Simulation summary

r²SCAN predicts that Zr2Te (space group #194) (cell parameters taken from Zr2Se) has a density of states N(E) averaged over approximately EF ± 0.2 eV of 0.377 states/eV per atom.
GGA-PBEsol gives Ag2Au (space group #63) a room-temperature resistivity of 2.9 uOhm cm.
PET-OMat-S (machine-learned potential) predicts that stannite Cu2HgSiTe4 (space group #121) has a lowest optical phonon frequency at Γ (imaginary shown as negative) of 32.44 cm^-1.
HSE06 gives SnGeSSe (space group #31) a theoretical bandgap energy of 1.42 eV.
r2SCAN+D3(BJ) gives HfSeTe (space group #186) a lowest optical phonon frequency at Γ (imaginary shown as negative) of 14.61 cm^-1.
GGA-PBEsol gives NaDyS2 (space group #166) (under biaxial strain of +2% in the (11-20) plane) a magnetic moment per atom of 1.25 μB/atom.
r²SCAN predicts that VMnGa (space group #107) (ε = +1.5% along [001], all other strain components zero) has a lowest optical phonon frequency at Γ (imaginary shown as negative) of 188.6 cm^-1.
r²SCAN predicts that FrCsAg2Te2 (space group P-3m1) has a theoretical bandgap energy of 0.87 eV.